First-principles data

* naphthalene (C10H8), under 0.5 GPa pressure: r2SCAN+D3(BJ) electron effective mass 3.13 m_e
* Zr3Co2Cu in P4/mmm, +0.5% isotropic strain within the (001) plane: DFT (r2SCAN) density of states within about 0.2 eV of the Fermi level 0.911 states/eV per atom, energy relative to the unstrained cell 0.296 meV/atom, mean in-plane stress, positive in tension 1.036 GPa